AgCu2S4Ti [I-42m], S-site Cl, 1 in every 16 substituted | r2SCAN | substitution energy: -1.1 eV
As2Ba3La3PSe3 [Cm] | r2SCAN | formation energy: -2.0 eV per atom